According to r2SCAN meta-GGA, hexagonal Ta$_{6}$FeAlGa (space group No. 174) has a density of states within about 0.4 eV of the Fermi energy of 0.579 states/eV per atom.
At the r2SCAN+SOC level, the point defect O$_\text{As}$ (site 7 of 8) in monoclinic ordered In$_{0.25}$Al$_{0.75}$BAs$_{2}$ (space group No. 8) (1 in 24) shows a density of states within about 0.4 eV of the Fermi energy of 0.088 states/eV per atom.
At the r2SCAN meta-GGA level, Fe substituting for Rh in RhInBi (space group F-43m) (1 in 8) shows a density of states within about 0.4 eV of the Fermi energy of 0.423 states/eV per atom, a spin polarization ratio near the Fermi energy of -3.53 %, a total spin magnetic moment of the cell of 2.259 Bohr magnetons and a maximum spin magnetic moment on a single atom of 2.729 Bohr magnetons.
At the HSE06 hybrid DFT level, Ag6La7NdRh2 (space group Fmm2) shows a density of states within about 0.4 eV of the Fermi energy of 0.699 states/eV per atom, a spin polarization ratio near the Fermi energy of -0.11 % and a maximum spin magnetic moment on a single atom of 1.030 Bohr magnetons.
At the r2SCAN+rVV10+SOC level, the point defect Zr$_\text{Hf}$ in rhombohedral Hf$_{2}$GaN (space group No. 166) (1 in 14) shows a density of states within about 0.4 eV of the Fermi energy of 0.329 states/eV per atom.
According to r2SCAN meta-GGA, the point defect Mo$_\text{Hf}$ in cubic Hf$_{6}$Zr$_{2}$N (space group No. 225) (1 in 24) has a density of states within about 0.4 eV of the Fermi energy of 1.011 states/eV per atom.
At the r2SCAN meta-GGA level, the point defect Ag$_\text{Pd}$ (site 3 of 4) in tetragonal Pd$_{9}$NiIn$_{2}$ (space group No. 123) (1 in 18) shows a density of states within about 0.4 eV of the Fermi energy of 0.787 states/eV per atom.
According to MVS, a neutral H interstitial in Ba4Ca3Mg (space group P4/mmm) (32-atom cell) has a density of states within about 0.4 eV of the Fermi energy of 1.248 states/eV per atom.